1. lone Mo ad-atom on Co(0001): RPBE (remark: functionals disagree on its spin) nearest-neighbour distance to Co at the saddle point for the most facile hop 2.19 Å, Δz from the clean surface's topmost atom, at the saddle point of the hop with the lowest activation energy 1.68 Å, Bader charge at the saddle point of the lowest-barrier hop 0.35 e, magnitude of the adatom's Hirshfeld spin moment at the transition state of the lowest-barrier hop 1.11 μ_B
2. isolated Cu adatom on one Co layer pseudomorphic with Ru(0001): PBEsol (remark: the added element's arrangement is assumed) shortest distance to an Co atom at the most stable adsorption site 2.35 Å, adatom z coordinate at its ground-state site, with the clean surface's topmost atom at z = 0 1.69 Å, q_Bader at the most stable adsorption site -0.08 e, magnitude of the adatom's Hirshfeld magnetic moment (spin only) at the lowest-energy site 0.11 μ_B, hcp-site energy referenced to the fcc site -0.016 eV
3. a single Mo adatom on Mo(110) with Co in a quarter of its top layer: PBEsol (remark: the added element's arrangement is assumed) shortest distance to an Co atom at the most stable adsorption site 2.25 Å, adatom z coordinate at its ground-state site, with the clean surface's topmost atom at z = 0 1.41 Å, q_Bader at the most stable adsorption site 0.00 e, magnitude of the adatom's Hirshfeld magnetic moment (spin only) at the lowest-energy site 0.03 μ_B